PbBiAsO6 [P312] was studied in MACE-MPA-0 (machine-learned potential), where its volume equals 15.0 Å^3/atom.
Within DFT (LDA), Mn2FeGe3 [Cmmm] is found to have a density of states N(E) averaged over approximately E_F ± 0.4 eV of 0.530 states/eV per atom, a near-E_F spin polarization of -26.71 % and a largest local spin magnetic moment μ_spin of 2.261 μ_B.